Computed values

ZrTh3O8 (I-42m) / HSE / calculated least direct gap: 6.10 eV
DyScB2O6 (C2) / HSE (remark: 4f levels left out) / calculated least direct gap: 6.66 eV
Tl3SbS3 (R3m) / HSE / calculated least direct gap: 1.93 eV
AgP2 (P21/c) / HSE / calculated least direct gap: 1.39 eV / density: 4.75 g/cm³ / energy above competing phases: 19 meV/atom; vs measured: density = 5.01 g/cm³
LiSiS (P-3m1) / HSE / calculated least direct gap: 1.52 eV / density: 1.99 g/cm³ / energy above competing phases: 104 meV/atom
CaBiBr2 (P-3m1) / HSE / calculated least direct gap: 0.81 eV
(NO2)NO2Cl2F4 (P1) / HSE / calculated least direct gap: 4.46 eV
CuBiNa2Cl6 (R3) / r²SCAN / calculated least direct gap: 2.47 eV
SbAsO3 (P21/c) / HSE / calculated least direct gap: 4.65 eV
NbMoO6H (P1) / r2SCANh / calculated least direct gap: 3.37 eV / density: 4.31 g/cm³
Hg3Sb2O6 (P-31m) / r2SCAN+rVV10 / calculated least direct gap: 1.32 eV
Ag3Cs2I7 (Pm) / HSE / calculated least direct gap: 2.11 eV
BePbF4 (I-42m) / HSE / calculated least direct gap: 6.85 eV
CdTl2Se2 (Ibam) / HSE / calculated least direct gap: 1.47 eV
InLaI4 (Amm2) / r2SCAN+rVV10 / calculated least direct gap: 0.84 eV
AgNa2KBr4 (I-4m2) / r2SCAN+rVV10 / calculated least direct gap: 3.70 eV
LaLiOI2 (P4/nmm) / HSE / calculated least direct gap: 4.84 eV
Sr2BN2Br (R-3m) / HSE / calculated least direct gap: 4.09 eV
GaIBr4Cl4 (C2) / HSE / calculated least direct gap: 2.69 eV
ThNa2Sb2 (P-3m1) / HSE / calculated least direct gap: 1.61 eV
HfSeS2 (P21/m) / r2SCAN+D4 / calculated least direct gap: 1.18 eV
CdSb2O6 (P-31m) / HSE / calculated least direct gap: 3.84 eV
antiperovskite Li3HS / HSE / calculated least direct gap: 5.69 eV
WZnN2 (P63/mmc) / HSE / calculated least direct gap: 2.20 eV / density: 11.66 g/cm³